Simulation summary

formula & space group & system & experimental value & functional & remark & result \\
\hline
Cs1 N2 V1 & Fd$\bar{3}$m, #227 & - & - & r²SCAN & - & formation energy -0.96 eV per atom \\
ordered Ba$_{0.8}$Ca$_{0.2}$Te & R$\bar{3}$m, #166 & - & - & LDA & - & calculated smallest direct gap 2.405 eV \\
Ge1 Si9 Sn2 & P3m1, #156 & +2.4% uniaxial strain along [0001] & - & SevenNet-l3i5 (machine-learned potential) & - & lowest optical phonon at the zone centre (negative if imaginary) 37.55 cm⁻¹ \\
Cu1 Zn2 & P4/nmm, #129 & -3.6% biaxial strain in the (001) plane & - & HISS & - & volume 13.4 Å³ per atom \\
D03 triiron silicide & - & -0.8% uniaxial strain along [001] & - & HSE & doubtful; without LO-TO splitting & highest zone-center phonon frequency 300 cm⁻¹ \\
S2 Se1 Te1 Zn4 & I$\bar{4}$, #82 & - & - & HSE & - & calculated smallest direct gap 2.557 eV \\
Nb3 S8 Ti1 & R3m, #160 & - & - & r2SCAN+D3(BJ) & without LO-TO splitting & highest zone-center phonon frequency 392 cm⁻¹ \\
Cd1 Ge2 Sb4 Zn1 & I$\bar{4}$, #82 & - & - & PET-OMat-S (machine-learned potential) & - & lowest optical phonon at the zone centre (negative if imaginary) 29.96 cm⁻¹ \\
In3 P2 Sb1 & P3m1, #156 & - & - & r²SCAN & - & lowest optical phonon at the zone centre (negative if imaginary) 36.96 cm⁻¹; mean lattice thermal conductivity at 300 K 14.43 W/(m K); lattice thermal conductivity across the c axis at 300 K 15.67 W/(m K); lattice thermal conductivity along the c axis at 300 K 11.94 W/(m K); mean lattice thermal conductivity at 300 K with a single isotope of each element 14.49 W/(m K) \\
F3 O3 Rb3 W1 & R3, #146 & - & - & GGA-PBEsol & - & calculated band gap 4.56 eV \\
Br6 Ca1 Pb2 & R$\bar{3}$m, #166 & - & - & optB88-vdW & - & volume 34.8 Å³ per atom \\
Be1 Cd3 S1 Te3 & Cm, #8 & on the lattice of BeZn3Te3S & - & B3LYP & - & calculated band gap 2.55 eV \\
HfGeN2O & I4mm & on the lattice of HfZrN2O & - & r²SCAN & - & calculated band gap 0.00 eV \\
Ga1 Mg1 Zn1 & F$\bar{4}$3m, #216 & - & - & r²SCAN & without LO-TO splitting & highest zone-center phonon frequency 240 cm⁻¹ \\
PtCoNi2Si2 & P4mm & - & - & HSE & doubtful: a missing or small moment may come from starting with too little spin, or none & volume 11.7 Å³ per atom \\
Li2 Na2 P2 Sr1 & R$\bar{3}$m, #166 & - & - & MACE-MPA-0 (machine-learned potential) & - & volume 21.1 Å³ per atom \\
ZrGaIn2 & I4/mmm & - & - & LDA & - & density of states within about 0.2 eV of the Fermi level 0.296 states/eV per atom; mean Fermi velocity 7.195 10⁵ m/s \\
CuAu-type AIS & - & - & AgInS2 (tetragonal chalcopyrite-type): band gap = 1.87 eV & HSEsol & - & calculated band gap 1.24 eV \\
Mg1 Pb2 Se4 Zn1 & P$\bar{4}$2m, #111 & - & - & GGA-PBEsol & - & formation energy -0.54 eV per atom \\
Cd1 Hg2 Mg1 Te4 & I$\bar{4}$2m, #121 & - & - & r²SCAN & - & formation energy -0.50 eV per atom \\
Ag1 Al2 Sc3 & P4/mmm, #123 & - & - & GGA-PBEsol & - & formation energy -0.41 eV per atom \\
In1 Mg1 Sc1 Y1 & F$\bar{4}$3m, #216 & - & - & AM05 & without LO-TO splitting & highest zone-center phonon frequency 240 cm⁻¹ \\
Cu2 In1 Pd2 Sn1 & I4mm, #107 & - & - & PET-OMAD-S (machine-learned potential) & - & formation energy -0.28 eV per atom \\
Mg1 Sc1 Ta1 & P3m1, #156 & - & - & revTPSS & - & volume 20.6 Å³ per atom \\